Simulation summary

## MnHgSSe (space group P3m1, No. 156)
PBEsol results
remark: not the ground state
ΔH_f: -0.22 eV per atom

## Ba2Ag3Se2P2 (space group I4/mmm, No. 139)
r²SCAN results
ΔH_f: -0.68 eV per atom

## CoAu5 (space group P4/mmm, No. 123)
r2SCAN+rVV10 results
ΔH_f: 0.06 eV per atom

## Ta2PtNiCu2Al2 (space group P-4m2, No. 115)
vdW-DF results
ΔH_f: -0.33 eV per atom